formula & space group & case & functional & remark & surface formation energy [J m-2] \\
\hline
Ga5As4Sb & #44 & (100) surface plane, 8.2 Å thick film & DFT (PBE) & doubtful: it includes the strain energy of another functional's geometry & 0.50 \\
Pd2GeSi & #31 & (100) surface plane, 5.2 Å thick film & DFT (PBE) & - & 1.10 \\
Mg4CdO5 & #71 & (010) surface plane, 6.5 Å thick film & PBE+D3 & doubtful: it includes the strain energy of another functional's geometry & 1.17 \\
geikielite (MgTiO3) & R-3 & (0001) surface, 4.7 Å film & rigid-ion Morse (force field) & - & 2.42 \\
NaLiS2 & #12 & (010) surface plane, 6.9 Å thick film & DFT (PBEsol) & - & 0.47 \\
WMoSi4 & #123 & (110) surface plane, 4.5 Å thick film & DFT (PBEsol) & - & 2.42 \\
HfTiGeSi3 & #5 & (100) surface plane, 6.4 Å thick film & DFT (PBE) & doubtful: it includes the strain energy of another functional's geometry & 1.71 \\
WMoC & #156 & (11-20) surface plane, 6.1 Å thick film & PET-MAD-S 1.6 (machine-learned potential) & - & 3.28 \\
W5Mo2 & #12 & (001) surface plane, 5.3 Å thick film & EAM (force field) & - & 2.72 \\
hcp Ru & P63/mmc & (10-10) surface, 7.0 Å film & MACE-MPA-0 (machine-learned potential) & - & 2.86 \\
PtNiGeSi & Pmc21 & (010) surface, 17.7 Å film & DFT (PBE) & doubtful: it includes the strain energy of another functional's geometry & 1.71 \\
PtSTe & #156 & (11-20) surface plane, 9.6 Å thick film & DFT (PBE) & - & 0.76 \\
MoRu & #187 & (11-20) surface plane, 9.6 Å thick film & DFT (PBEsol) & - & 2.98 \\
RuAl2 & I4/mmm & (110) surface, 8.9 Å film & DFT (PBEsol) & doubtful: it includes the strain energy of another functional's geometry & 1.98 \\
CsGaS2-mC16 & #15 & (001) surface plane, 8.3 Å thick film & PET-OMAD-S (machine-learned potential) & - & 0.41 \\
In2GaAs2Sb & #44 & (100) surface plane, 8.6 Å thick film & DFT-LDA & doubtful: it includes the strain energy of another functional's geometry & 0.62 \\